DFT results

With RPBE on r²SCAN geometries, we obtain for one impact of a neutral 25 eV Ar atom on F-modified Si(100) (16.9 F nm⁻² added to the bare p(2×2) buckled-dimer reconstruction) (incident along the normal, aimed at a point 0.1 Å from the highest Si atom, on a line that passes 1.43 Å from F 0.7 Å above the top and 1.53 Å from F 0.7 Å above the top, slab at 0 K, at the moment of the greatest force on the projectile) (remark: not checked against measurements; one trajectory, not a mean) an E$_{pot}$ relative to the resting slab plus the isolated projectile of 14.76 eV.
With RPBE on r²SCAN geometries, we obtain for one impact of a neutral 25 eV Ar atom on β-Si$_{3}$N$_{4}$(0001) surface with 6.0 OH/nm² and 6.0 NH/nm² (incident along the normal, on a line that passes 1.51 Å from H 1.1 Å above the top and 0.44 Å from H 0.5 Å above the top, slab at 0 K, at the moment of the greatest force on the projectile) (remark: not checked against measurements; one trajectory, not a mean) an E$_{pot}$ relative to the resting slab plus the isolated projectile of 10.42 eV.
Calculations on one impact of a neutral 25 eV Ar atom on initially bare TiN(100), after 5.6 exchanges per nm² of N for O (incident along the normal, aimed at a point 0.1 Å from the highest Ti atom, on a line that passes 0.10 Å from Ti 0.2 Å below the top and 1.94 Å from N at the top, slab at 0 K, at the moment of the greatest force on the projectile) with DFT-r2SCAN (remark: not checked against measurements; one trajectory, not a mean) yield an E$_{pot}$ relative to the resting slab plus the isolated projectile of 15.47 eV.
With PBEsol on r²SCAN geometries, we obtain for one impact of a neutral 25 eV Ar atom on hydroxylated monoclinic HfO$_{2}$(-111) with 2.3 terminal OH and 2.3 bridging OH per nm², after 4.6 exchanges per nm² of OH for Cl (incident along the normal, on a line that passes 0.71 Å from Cl 1.5 Å above the top and 0.86 Å from Hf 0.8 Å below the top, slab at 0 K, at the moment of the greatest force on the projectile) (remark: not checked against measurements; one trajectory, not a mean) an E$_{pot}$ relative to the resting slab plus the isolated projectile of 9.43 eV.
With DFT-r2SCAN, we obtain for one impact of a neutral 50 eV Ar atom on chlorine-terminated Si$_{0.5}$Ge$_{0.5}$ (100) in the 2×1 reconstruction with singly capped dimer atoms (incident at 55° from the normal, on a line that passes 1.64 Å from Cl 2.0 Å above the top and 1.44 Å from Cl 1.9 Å above the top, slab at 0 K, at the moment of the greatest force on the projectile) (remark: not checked against measurements; one trajectory, not a mean) an E$_{pot}$ relative to the resting slab plus the isolated projectile of 12.22 eV.
With r²SCAN+rVV10 on r²SCAN geometries, we obtain for one impact of a neutral 25 eV H atom on two-dimensional WSe$_{2}$ monolayer (incident along the normal, aimed at a point 0.1 Å from the highest W atom, on a line that passes 1.84 Å from Se at the top and 1.87 Å from Se at the top, slab at 0 K, at the moment of the greatest force on the projectile) (remark: not checked against measurements; one trajectory, not a mean) an E$_{pot}$ relative to the resting slab plus the isolated projectile of 24.65 eV.
With PBEsol on r²SCAN geometries, we obtain for one impact of a neutral 25 eV H atom on a-SiO$_{2}$ surface at a free OH coverage of 1.4 per nm² (incident along the normal, on a line that passes 0.34 Å from O 0.6 Å below the top and 1.46 Å from Si 1.2 Å below the top, slab at 0 K, at the moment of the greatest force on the projectile) (remark: not checked against measurements; one trajectory, not a mean; a learned potential made the glass) an E$_{pot}$ relative to the resting slab plus the isolated projectile of 15.01 eV.
Calculations on one impact of a neutral 25 eV F atom on two-dimensional MoS$_{2}$ monolayer (incident along the normal, aimed at a point 0.1 Å from the highest Mo atom, on a line that passes 1.77 Å from S at the top and 1.80 Å from S at the top, slab at 0 K, at the moment of the greatest force on the projectile) with PBEsol on r²SCAN geometries (remark: not checked against measurements; one trajectory, not a mean) yield an E$_{pot}$ relative to the resting slab plus the isolated projectile of 18.33 eV.
Calculations on one impact of a neutral 25 eV Ar atom on clean (100) surface of MgO (incident along the normal, aimed at a point 0.1 Å from the highest atom, which is O, on a line that passes 0.09 Å from O at the top and 0.10 Å from Mg 2.1 Å below the top, slab at 0 K, at the moment of the greatest force on the projectile) with r²SCAN+rVV10 on r²SCAN geometries (remark: not checked against measurements; one trajectory, not a mean) yield an E$_{pot}$ relative to the resting slab plus the isolated projectile of 9.02 eV.
With PBEsol on r²SCAN geometries, we obtain for one impact of a neutral 5 eV Cl atom on two-dimensional WS$_{2}$ monolayer (incident along the normal, aimed at a point 0.1 Å from the highest W atom, on a line that passes 1.77 Å from S at the top and 1.80 Å from S at the top, slab at 0 K, at the moment of the greatest force on the projectile) (remark: not checked against measurements; one trajectory, not a mean) an E$_{pot}$ relative to the resting slab plus the isolated projectile of 2.66 eV.
With DFT-r2SCAN, we obtain for one impact of a neutral 50 eV Ar atom on free monolayer of h-BN (incident at 75° from the normal, on a line that passes 1.94 Å from N at the top and 1.56 Å from B at the top, slab at 0 K, at the moment of the greatest force on the projectile) (remark: not checked against measurements; one trajectory, not a mean) an E$_{pot}$ relative to the resting slab plus the isolated projectile of 3.06 eV.
With DFT-r2SCAN, we obtain for one impact of a neutral 35 eV Ar atom on GaN(0001), with three Cl for every four top Ga atoms (incident along the normal, on a line that passes 1.42 Å from Cl 1.8 Å above the top and 0.16 Å from Ga 0.1 Å below the top, slab at 0 K, at the moment of the greatest force on the projectile) (remark: not checked against measurements; one trajectory, not a mean) an E$_{pot}$ relative to the resting slab plus the isolated projectile of 14.53 eV.